First-principles data

isolated neutral Hf–W atom pair, lowest-energy electronic state found / scalar-relativistic r2SCAN / highest occupied molecular orbital (HOMO) energy at r = 0.4 Å: -3.48 eV / highest occupied molecular orbital (HOMO) energy at r = 0.45 Å: -3.20 eV / highest occupied molecular orbital (HOMO) energy at r = 0.5 Å: -2.14 eV / highest occupied molecular orbital (HOMO) energy at r = 0.6 Å: -4.77 eV / highest occupied molecular orbital (HOMO) energy at r = 0.7 Å: -5.05 eV / highest occupied molecular orbital (HOMO) energy at r = 0.8 Å: -6.00 eV